YHCl2 (space group P63/mmc), +0.5% uniaxial strain along [1-100]; GLLB-SC; hole eff. mass (directional harmonic avg.) 2.975 mₑ
SrAuO2 (space group C2/m), -0.5% uniaxial strain along [010]; MS-B86bl (remark: doubtful); hole eff. mass (directional harmonic avg.) 1.534 mₑ